[vdW-DF] HfGeSi2O8 in P3, trigonal, (0001) biaxial strain, ε_∥ = +1.6%, ε_⊥ = 0: theoretical direct band gap = 4.658 eV
[HSE06+D3] InGa2TeSe2 in P3m1, trigonal: cell parameter a = 3.956 Å, unit-cell parameter c = 25.40 Å, crystal density = 5.207 g/cm³, average nearest-neighbor distance ⟨d_NN⟩ = 2.569 Å, shortest Se–neighbor distance in the first coordination shell = 2.519 Å, d_max from Se to its first coordination shell = 2.621 Å
[GGA-PBEsol] CuGa2PSe2 in I-4m2: G_VRH = 35.88 GPa, E_VRH = 92.88 GPa, single-crystal elastic constant C11 = 131.2 GPa, single-crystal elastic constant C12 = 34.13 GPa, single-crystal elastic constant C13 = 59.78 GPa
[rev-vdW-DF2] gold bismuth oxide (AuBiO2) in P21/m, monoclinic: average distance from the Au site to its 2 nearest neighbors = 2.031 Å
[r²SCAN] Mn3Fe4 intermetallic in I4/mmm, tetragonal: DOS within ~0.2 eV of E_F = 0.771 states/eV per atom, spin polarization near E_F = 44.57 %, max. atomic spin moment m_s = 2.521 μB
[MS-B86bl] DyCuPb in F-43m: cell volume per atom = 23.6 Å^3/atom
[r2SCAN+D3(BJ)-ATM] beta-MoB in Cmcm, orthorhombic, +1.6% axial strain in the [010] direction (remark: doubtful: the k-mesh, or the interpolation on it, may be too coarse): DOS within ~0.2 eV of E_F = 0.442 states/eV per atom, ⟨v_F⟩ = 5.967 10⁵ m/s
[GGA-PBEsol] ReFe5Ni intermetallic in R3m, rhombohedral: cell volume per atom = 11.3 Å^3/atom
[PET-OMat-S (machine-learned potential)] strontium boride (SrB6) in Pm-3m, cubic, -2.25% axial strain in the [110] direction: minimum optical phonon frequency ω_min at the Γ point (imaginary modes negative) = 143.5 cm⁻¹
[r²SCAN] Ti2CSb in P63/mmc, hexagonal: DOS within ~0.2 eV of E_F = 0.659 states/eV per atom, G_VRH = 57.80 GPa, E_VRH = 153.0 GPa, single-crystal elastic constant C11 = 208.1 GPa, single-crystal elastic constant C12 = 151.6 GPa, single-crystal elastic constant C13 = 85.59 GPa
[GGA-PBEsol] potassium iridium sulfide (KIrS2) in P63/mmc, hexagonal (remark: without LO-TO splitting): ω_max(Γ) = 349 cm⁻¹
[vdW-DF-C09] zirconium copper phosphide (Zr3CuP) in Cmcm, orthorhombic: DOS within ~0.2 eV of E_F = 0.903 states/eV per atom
[r²SCAN] zirconium nickel germanide (ZrNiGe2) in P4/nmm, tetragonal: DOS within ~0.2 eV of E_F = 0.591 states/eV per atom
[PET-OMat-S (machine-learned potential)] Zr4Ir2Co in R-3m: bulk modulus K = 152 GPa
[PET-MAD-S 1.6 (machine-learned potential)] Be8CoIrAl2 intermetallic in P-4m2, tetragonal, at a pressure of 6 GPa: cell volume per atom = 8.7 Å^3/atom
[GGA-PBEsol] magnesium copper indium telluride (MgCuInTe3) in Cm, monoclinic (remark: without LO-TO splitting): ω_max(Γ) = 257 cm⁻¹
[MACE-MPA-0 (machine-learned potential)] Co3Ge2Se2 in R-3m, rhombohedral: cell volume per atom = 15.0 Å^3/atom
[HSE] In4GaB2P7 in Imm2, orthorhombic, +1% biaxial strain parallel to (010): theoretical energy band gap = 1.04 eV
[GGA-PBEsol] FrAgSnCl2F4 in C2, monoclinic, -0.8% biaxial strain parallel to (001): electron band mass = 0.62 m_0
[GGA-PBEsol] Si2CO6 in C2, monoclinic, +0.5% biaxial strain parallel to (001): strain energy = 0.111 meV per atom, average in-plane stress (tensile positive) = 0.773 GPa
[HSE06+D3(BJ)] alpha-HgS: E_form = -0.30 eV per atom [measured: formation enthalpy = -13.9 kcal/mol (red, 298 K)]
[vdW-DF-cx] CaLa2IrO6 in R-3 (remark: doubtful: it includes the strain energy of another functional's geometry): E_form = -2.76 eV per atom
[GGA-PBEsol] full-Heusler VFe2Al, +0.5% biaxial strain parallel to (001) (remark: without LO-TO splitting): ω_max(Γ) = 389 cm⁻¹
[MACE-MPA-0 (machine-learned potential)] Sr5Bi2OSe in P4/mmm, tetragonal: G_VRH = 24.59 GPa, E_VRH = 60.56 GPa, single-crystal elastic constant C11 = 76.49 GPa, single-crystal elastic constant C12 = 19.93 GPa, single-crystal elastic constant C13 = 17.95 GPa, single-crystal elastic constant C33 = 74.02 GPa
[HSE06+D3(BJ)] C10H8Br2Cl2N2Pd in P-1, triclinic, at a pressure of 0.5 GPa: theoretical energy band gap = 4.12 eV
[GGA-PBEsol] cesium rubidium technetium oxide (CsRb2TcO4) in I-42m, tetragonal (remark: without LO-TO splitting): ω_max(Γ) = 791 cm⁻¹
[HSE] AlB2-type YSi2, -2% axial strain in the [0001] direction: DOS within ~0.2 eV of E_F = 0.539 states/eV per atom, ⟨v_F⟩ = 7.560 10⁵ m/s, strain energy = 3.300 meV per atom, uniaxial stress (tension positive) = -2.702 GPa
[r²SCAN] silver oxide (Ag2O) in R-3m, rhombohedral, +3.6% biaxial strain parallel to (0001): DOS within ~0.2 eV of E_F = 0.599 states/eV per atom, strain energy = 6.874 meV per atom, average in-plane stress (tensile positive) = 2.110 GPa
[r²SCAN] K2LiAg3V2O8 in P-4, tetragonal, -1% biaxial strain parallel to (001): cell volume per atom = 14.7 Å^3/atom
[HSE] Pt3Si in C2/m: theoretical energy band gap = 0.00 eV
[MACE-MPA-0 (machine-learned potential)] chalcopyrite CdSiAs2 in I-42d, tetragonal, at a pressure of 2 GPa: cell volume per atom = 24.1 Å^3/atom
[r²SCAN] Sc2AlSe in R3m: cell volume per atom = 21.4 Å^3/atom